Computed values

* θ-Al2O3 (C2/m), Hf on Al's site next to Mg on Al's site, in its lowest form at each charge: HSE (remark: the supercell may bias an open shell's anisotropy; not checked against measurements) ∂E^f/∂ε_biax, (001) plane, tensile ε > 0, q = +1, EF = VBM -327 meV/%, formation energy strain slope, uniaxial tension ∥ [100], q = +1, EF − E_VBM = 0 -81 meV/%
* baddeleyite-type HfO2, complex formed by H in an interstitial position and In incorporated on the Hf sublattice, lowest-energy configuration for each charge state: HSE (remark: the supercell may bias an open shell's anisotropy; not checked against measurements) ∂E^f/∂ε_biax, (001) plane, tensile ε > 0, q = +1, EF = VBM -84 meV/%, formation energy strain slope, uniaxial tension ∥ [100], q = +1, EF − E_VBM = 0 -18 meV/%